[r2SCAN] amorphous In-Ga-Zn oxide (In:Ga:Zn = 2:1:1), 18 Zn atoms, defect-free, quenched sample 2 (remark: not checked against measurements; a learned potential made the glass): initial-state Zn 1s core-electron binding energy (CEBE) relative to the mean of all Zn atoms, averaged across the 13 with bonds to 4 O = -0.05 eV
[r2SCAN+rVV10] PH3 adsorbed on W(110), with half a layer of O in threefold hollows (2×1), coverage 0.88 per nm², intact (remark: at best metastable, as a reacted form is lower in r2SCAN+rVV10): substrate deformation energy E_def,sub = 0.24 eV, ΔE_def of the adsorbate = 0.08 eV, interaction energy between the deformed adsorbate and the deformed surface = -1.54 eV, nonlocal dispersion component of E_ads = -0.26 eV, change in vibrational zero-point energy (ZPE) due to adsorption = 0.10 eV, highest normal-mode wavenumber of the adsorbate in the harmonic approximation = 2453 cm-1
[rev-vdW-DF2] AlN(10-10), with one NH2 on each top Al and one H on each top N, band of the bend of NH bonded to Al and Hf (mixed with the rock of NH2 bonded to Al; the lower in wavenumber of 2 such; one mode per cell) at the reacting site after the step N-H* + Hf(NEtMe)4 → N-Hf(NEtMe)3* + HNEtMe, 0.9 nm² cell (remark: not checked against measurements; the product may have lower forms): IR band intensity per simulation cell (electric field along the surface normal) = 3.1 km/mol
[HISS] beta-Si3N4 [P63/m], vacancy of N, on the N site with 3 Si neighbours at a mean 1.74 Å, net spin 1 μB at charge 0 and 0 μB at charge -1, in a metastable form at charge 0 (remark: such values missed their lab check): luminescence band width at 0 K for capture of an electron by the defect with charge 0 = 0.62 eV, emission bandwidth at 0 K for hole capture by a center of charge -1 = 0.63 eV
[r2SCAN+rVV10] bare RuAl(110), C atom (bonded to O and Mo, and to 2 Ru and Al of the surface; one of 2 alike) of intact adsorbed Mo(CO)6, coverage 1.00 per nm² (remark: at best metastable, as a reacted form is lower): r(C-O) = 1.23 Å, r(C-Mo) = 2.17 Å, d_min(C_ads–Ru_surf) = 2.17 Å, largest C(adsorbate)–Ru(surface) bond distance = 2.39 Å, r(C_ads–Al_surf) = 2.26 Å, height relative to the topmost heavy atom of the surface before adsorption = 1.7 Å
[dielectric-dependent range-separated hybrid r2SCAN] Janus 2H WSSe monolayer (no substrate) with substitutional C_S (remark: a charge is only barely stable; such values missed their lab check): (+/0) donor level above the valence band = 0.07 eV, (+/0) donor level below the conduction band = 2.69 eV, (+1/0) transition level referenced to vacuum = -6.04 eV
[r2SCAN+rVV10//rev-vdW-DF2] Ir(MeCp)(chd) adsorbed on Ir(111) precovered with 5.6 NH per nm², 1.61 nm² cell, chd: 1,3-cyclohexadiene (remark: the same calculation in rev-vdW-DF2 missed its lab check on clean surfaces; the layer has a lower arrangement that the search missed; the search may have missed a lower arrangement of the layer): adsorption energy (negative values indicate binding) = -1.21 eV
[HSE06] a Si dangling bond (backed by two N and one O) with added Cl near the interface of SiO2 on Si3N4, 0.7 Å into the amorphous Si3N4 from interface 2 (remark: one site in one model): total spin moment in charge state 0 = 0.00 μB, closest-neighbor bond length of the Cl atom, to Si, charge state 0 = 2.023 Å, net atomic charge on the Cl atom from IAO population analysis, charge state 0 = -0.26 e
[r2SCAN on r2SCAN+rVV10 geometries] freestanding (001)-oriented HfO2 thin film 6 cation layers thick, cut from the ferroelectric orthorhombic Pca2_1 phase, without surface passivation, polar axis along [001], surfaces designated by the film's polarization as cut (remark: not checked against measurements): ΔE_bulk of the parent phase relative to the m-phase (P21/c) = 61.7 meV per cation
[HSE06-D3(BJ)//r2SCAN+rVV10] Si0.5Ge0.5(100)-2×1 surface with one chlorine atom bonded to each end of every dimer, SiHCl3 adsorbed, lateral cell area: 1.22 nm² (remark: not checked against measurements; one random arrangement of the alloy): molecular E_ads, negative for exothermic adsorption = -0.36 eV
[PBEsol] Sr-doped monoclinic HfO2 (P21/c) with Sr on 3.12% of cation sites and charge-compensating vacancies on 1.56% of O sites, coherent with the (001) plane of the polar phase at -1% biaxial strain, in its own most stable orientation, one SQS supercell (Hf31SrO63) (remark: not checked against measurements): computed bandgap energy (counting any defect levels) = 3.9 eV
[r2SCAN+rVV10] a Si dangling bond (backed by two Si and one O) near the interface of Al2O3 on Si(001), 0.6 Å into the Si from interface 1, the upper (001) face of Si against Al2O3, total charge 0, reaction: Si• + H2O → Si-OH + H (remark: one path at one site in one model; the released atom ends up bonded, not free; an end point may not be fully relaxed; not checked against measurements): E_FS relative to neutral DB + H2O(g) = -0.88 eV
[PBEsol ΔSCF on HSE06 geometries] amorphous Al2O3 on amorphous SiO2, O atom (bonded to 3 Al at 1.75 to 2.14 Å; 3.6 Å from the defect's centre; 1.2 Å into the amorphous Al2O3 from the interface) at interstitial H (charge -1; 0.5 Å into the amorphous Al2O3 from the interface) in a stack (remark: atoms' shifts narrowly missed their lab check; one small model of the interface; includes a wider rearrangement of the stack): O 1s core-level shift (CLS) referenced to the same atom in the defect-free cell = 0.41 eV, initial-state O 1s binding energy shift relative to the same atom in the defect-free structure = 0.42 eV, screening part of the defect-induced O 1s core-level shift (same atom, with vs. without the defect) = -0.01 eV
[r2SCAN] O vacancy near the interface of orthorhombic Hf0.5Zr0.5O2(100) on amorphous Al2O3, 0.7 Å into the amorphous Al2O3 from interface 1, total charge +2, reaction: H in the O vacancy + H on a nearby anion → the vacancy + H2 (remark: one path at one site in one model; the reactants have a lower arrangement; not checked against measurements): E_TS − E_IS = 0.49 eV, total-energy change from initial to final state = 0.30 eV
[r2SCAN-D4/SMD//B3LYP-D4] In-As cleavage by aqueous acetic acid in an In(OH)2(H2O)-AsH2 cluster representing InAs, 3 additional explicit H₂O, etchant at 1 mol L⁻¹, path starting with binding of the new group at the metal center (remark: this method missed its lab check; the metal has fewer neighbors than in many solids, so may react far more easily than its film; the metal may hold too few waters; ωB97M-V's barriers on metals are below measured ones): activation free energy at 25 °C (largest rise from the reactants or any earlier minimum, on or off the pathway) = 86.8 kJ/mol, decadic logarithm of the Eyring–Polanyi rate per bond in s⁻¹ at 25 °C with etchant at 1 mol dm⁻³ = -2.4
[ωB97M-V/SMD//B3LYP-D4] aqueous cleavage of the Si-O bond of Si(CH3)(OH)2-OSiH3 (a cluster model of a low-k organosilicate) by HF with acetic acid, extra explicit H2O: 3, etchant: 1 mol/L, preassociated, mechanism: associative (remark: this method missed its lab check): relative electronic energy of the pre-reactive complex (separated reactants set to zero) = -39.4 kJ/mol, electronic energy of the first transition state (Si-F bond formation) relative to the separated reactants = -10.4 kJ/mol, electronic energy of INT1 (adduct) relative to the isolated reactants = -21.9 kJ/mol, ΔE_elec of the H-transfer transition state TS2 vs. separated reactants = -18.4 kJ/mol, ΔE_el(separated reactants → adduct IM2) = -47.1 kJ/mol, electronic energy of the third transition state relative to the separated reactants (Si-O breaks and 2 H transfers) = 0.6 kJ/mol
[LAK on r2SCAN geometries] amorphous form of Ga2O3, Ga atom (neighbours O at 1.85, 1.87 and 1.91 Å; nearest metal Ga at 2.93 Å; 1.68 Å from the defect) with the most spin in its sphere at an O vacancy (charge +1; the missing O was bonded to 3 Ga; nearest metals Ga at 1.7 Å, Ga at 2.1 Å, Ga at 2.4 Å, Ga at 2.6 Å and Ga at 3.3 Å) (remark: a learned potential made the glass; this form is never the stable one in HSE06): local s spin magnetization inside the PAW sphere = 0.152 electrons, p spin population ρ_p inside the atom's PAW sphere = 0.126 electrons, local d spin magnetization in the PAW sphere = 0.002 electrons
[ωB97X-D3(BJ)] the gas-phase oxidative addition RhCp + HCl → RhHCpCl: Hirshfeld charge of the rhodium atom in the product = 0.31 e
[r2SCAN on r2SCAN+rVV10 geometries] amorphous phosphosilicate with a 1:8 phosphorus-to-silicon atom ratio (represented by Si32P4O74), reaction P=O + HF → P(F)-OH of one molecule with one P=O bond, for one 1.45 Å P=O bond chosen for a low-energy transition state, attacked P bonded to 4 O, double-bonded O to 1 P (remark: barely checked against measurements; the glass is a bond-switching model; other bonds change too; probably about 0.2 eV too low, to judge by coupled cluster on molecules; the highest of 2 saddles): E_TS (vs. free gas + empty glass) = 0.12 eV, activation energy relative to the molecule's lowest-energy state next to the bond = 0.63 eV
[ωB97M-V//PBE0-D3(BJ)] gas-phase reaction WO2F2 → WOF2 + O (remark: not checked against measurements): reaction enthalpy Δ_rH at T = 298 K = 661.1 kJ/mol
[HISS] O-vacancy center plus extra H in the near-interface region of the HfO2/Si(001) structure, 0.3 Å into the amorphous HfO2 from interface 1, the upper (001) face of Si against HfO2 (remark: one site in one model; the defect moves or rebonds away from this site; a nearby site is lower; the passivant doesn't stay bonded at the defect; includes a wider rearrangement of the stack; not checked against measurements): E_b vs. free H atom (E_F = E_V of Si, positive if bound) = 5.49 eV, energy required to remove H as a free atom with E_F at the center of the Si bandgap = 3.38 eV
[r2SCAN] wurtzite Al0.75Sc0.25N with Hf on 6.25% of the cation sites and compensating vacancies on 2.08% of the cation sites, (0001) film at +2% biaxial strain, one quasi-random Al32Sc12Hf3N48 cell, single domain (remark: not checked against measurements): elastic tensor component C11 = 286 GPa, elastic tensor component C12 = 133 GPa, elastic tensor component C13 = 123 GPa, elastic tensor component C33 = 178 GPa, elastic tensor component C44 = 119 GPa
[rev-vdW-DF2] NH3* → NH2* + H* on Mo(110) precovered with 7.1 CO/nm², simulation cell of 1.12 nm² in the surface plane (remark: the layer rearranges into a higher form than its reference, and a lower one may exist): stretched N-H bond length in the TS geometry (bond breaking) = 1.36 Å, absolute value of the transition-state imaginary frequency, frozen slab = 1304 cm-1, net Bader charge of the adsorbate at the transition state = -0.20 e, ZPE correction to the forward barrier = -0.18 eV
[RPBE on rescaled r2SCAN geometries] cubic TiN [Fm-3m], freestanding 4.02-nm-thick (100)-oriented thin film, 19-atomic-layer film with current flowing along [011] at 300 K (remark: not checked against measurements): ballistic conductance per unit width = 62.1 G₀/nm, ballistic conductance per unit cross-sectional area = 1.19 ×10¹⁵ S/m², bulk-normalized ballistic conductance per area = 0.964, ratio of electrical conductivity to that of the bulk for a common constant relaxation time = 0.924
[LAK on r2SCAN geometries] a-InZnO (In:Zn = 1:2), Zn atom (bonded to 3 O; to 4 O without the defect; 2.56 Å from the defect) at an O vacancy (charge 0; the missing O was bonded to 1 In and 3 Zn; nearest metals In at 1.9 Å, Zn at 2.0 Å, Zn at 2.5 Å, Zn at 2.6 Å and Zn at 3.3 Å) (remark: such values missed their lab check; a learned potential made the glass; the structure isn't a minimum in HSE06; includes a lasting rearrangement of the glass): ⁶⁷Zn quadrupolar coupling constant C_Q = 56.7 MHz
[transition-state theory on ωB97M-V//r2SCAN+rVV10] hydroxylated monoclinic ZrO2(-111), with 4.5 bridging OH per nm², HfCl4 adsorbed on a full inhibitor layer of butanal (bound by butanal + H* → C4H9O*; 3.0 per nm²), less one molecule per cell,, 1.33 nm² cell (remark: not checked against measurements; with estimated vibrations): Arrhenius activation energy of molecular desorption at 250 °C = 3.16 eV, log10 of the molecular desorption rate constant in s⁻¹ at 150 °C = -20.4, log10 of the molecular desorption rate constant in s⁻¹ at 250 °C = -13.2, log10 of the molecular desorption rate constant in s⁻¹ at 350 °C = -8.3
[ωB97X-D3(BJ)] gaseous CH3CHFCH3⁺, doublet, cation of: 2-fluoropropane: shortest distance between bonded carbon and hydrogen atoms = 1.087 Å, longest C–H bond length = 1.104 Å, shortest C–C bond length = 1.474 Å, maximum C-C bond length = 1.895 Å, bond length between C and F = 1.305 Å
[optB88-vdW//rev-vdW-DF2] atomic oxygen adsorbed on rhodium (211) with oxygen preadsorbed at 15.0 atoms/nm², simulation cell of 1.07 nm² in the surface plane (remark: the same calculation in rev-vdW-DF2 missed its lab check on clean surfaces; the search may have missed a lower arrangement of the layer): energy of formation from H2O(g) and H2(g) = 1.97 eV, shift in adsorption energy vs. the clean surface (positive if weaker) = 1.93 eV
[rev-vdW-DF2] bare Ru(0001) surface, ordered monolayer of the carboxylic acid C13H26O2 (R-COOH → RCOO* + ½ H2, R = dodecyl), areal density 3.97 nm⁻², 1-molecule supercell (remark: not checked against measurements): ΔE_rxn per molecule (vs uncoated surface + gas, negative if favourable) = -2.23 eV, areal reaction energy ΔE/A (uncoated surface and gas as reference, ΔE < 0 favorable) = -8.9 eV/nm², work function of the bare surface = 5.34 eV
[detailed balance with unit sticking on r2SCAN+rVV10//rev-vdW-DF2] Si3H8 adsorbed on Si-terminated ZrSi2(021) (axes c < a < b) (remark: the same calculation in rev-vdW-DF2 missed its lab check on binding energies; a pose with a barely broken bond is lower; some starts fell apart, so it may be short-lived): common logarithm of the desorption rate coefficient k_des in s⁻¹ at 200 °C = 10.1, common logarithm of the desorption rate coefficient k_des in s⁻¹ at 300 °C = 11.4, common logarithm of the desorption rate coefficient k_des in s⁻¹ at 400 °C = 12.3
[r2SCAN+rVV10] bare Cu(111), reaction Ru(EtCp)2 → C14H17Ru* + H* (by C-H scission; Ru(EtCp)2 = bis(ethylcyclopentadienyl)ruthenium) at a full inhibitor layer of hexafluoroacetylacetone (enol) (bound by Hhfac → C5HO2F6* + ½ H2; 2.7 per nm²), 1.48 nm² cell (remark: not checked against measurements; the inhibitors move aside, over an unknown barrier): transition-state energy relative to the separated reactants = 0.84 eV, activation barrier from the adsorbed state = 1.54 eV, ΔE_TS, inhibited minus uninhibited surface, each at its best site = 0.88 eV, E(adsorbed products) − E(separated reactants) = 0.16 eV
[LAK] hexagonal Pt3LiB [P-62m], crystal structure from r2SCAN: (ρ₀λ)_a, constant mean free path = 27.4 ×10⁻¹⁶ Ω m², ρλ along the c axis at constant λ = 6.36 ×10⁻¹⁶ Ω m², resistivity-mean free path product ρλ in the constant-λ approximation (from the orientationally averaged conductivity) = 13.0 ×10⁻¹⁶ Ω m²